Crystal	System	Method	Remark	Ga 2p core-level binding energy shift relative to the Ga average in the defect-free film [eV]
amorphous ternary oxide containing indium and gallium in a mole ratio of 1 to 2	Ga atom (with a share of the trapped electrons; neighbours O at 1.88, 1.92 and 1.93 Å; nearest metal Ga at 2.53 Å; 2.83 Å from the defect) at interstitial H (charge -1; as a hydroxyl; nearest metals Ga at 2.5 Å, Ga at 2.6 Å, In at 2.6 Å, Ga at 2.8 Å and In at 2.8 Å)	LAK ΔSCF on r2SCAN geometries	not checked against measurements; a learned potential made the glass; metals trap two of the electrons, and in HSE06 such forms are almost never as stable as charge +1; includes a lasting rearrangement of the glass; without the cell's charged background, about 0.2 eV higher per unit of positive charge	-0.24
amorphous multicomponent oxide with In, Ga and Zn cations in a mole ratio of 1:4:1	Ga atom (neighbours O at 1.84, 1.87 and 1.93 Å; H at 1.58 Å; nearest metal In at 3.05 Å; 1.58 Å from the defect) at an O vacancy holding one H (charge +1; as H on metal; the missing O was bonded to 1 In, 2 Ga and 1 Zn; nearest metals Ga at 1.8 Å, In at 2.3 Å, Ga at 2.8 Å, Zn at 2.9 Å and Zn at 3.2 Å)	HSE06 ΔSCF on r2SCAN geometries	not checked against measurements; a learned potential made the glass; without the cell's charged background, about 0.2 eV higher per unit of positive charge	0.53